[r²SCAN] triclinic PdScF₆ [P1̄]: energy separation to the next valence band of the same spin = 0.92 eV
[r²SCAN] orthorhombic SmCrS₃ [Pnma]: energy separation to the next valence band of the same spin = 0.00 eV
[r²SCAN] rhombohedral Na₄Ce₃BiS₈ [R3̄m]: energy separation to the next valence band of the same spin = 0.00 eV, energy separation between the spin-up and spin-down valence-band maxima = 0.04 eV
[r²SCAN+rVV10] Rb2TlPuCl6 [P21/c]: energy separation to the next valence band of the same spin = 0.00 eV, energy separation between the spin-up and spin-down valence-band maxima = 1.76 eV
[r²SCAN] Li2EuSiO4 [P3121]: energy separation to the next valence band of the same spin = 0.00 eV
[r²SCAN] monoclinic MnScN₂ [C2/m]: energy separation to the next valence band of the same spin = 1.11 eV
[r²SCAN+rVV10] rhombohedral Cs₂PbNp₃S₈ [R3m]: energy separation to the next valence band of the same spin = 0.00 eV
[r²SCAN+U] trigonal HgInUBr₆ [P3̄1c]: energy separation to the next valence band of the same spin = 0.00 eV